diamond cubic Si [Fd-3m], Au on Si's site next to B on Si's site, charge 0, spin 1, about C1 symmetry, nucleus: Si with 4 Si at 2.35 to 2.39 Å, 3.6 Å from the atom with the most spin by r2SCAN on HSE06 geometries (remark: the ground state is unsure; the isotropic part lacks core polarization) => ²⁹Si isotropic hyperfine coupling constant -20.3 MHz, axial component b of the ²⁹Si hyperfine tensor (A∥ = a + 2b) -3.16 MHz